{"compound": "monoclinic B5P2AsBi2", "space_group": "C2, monoclinic", "system": "at 20 GPa", "method": "DFT-PBEsol", "calculated band gap [eV]": 0.78}
{"compound": "RbMgSb", "space_group": "P4/nmm", "system": "at 1 GPa", "method": "TASK", "calculated band gap [eV]": 2.56}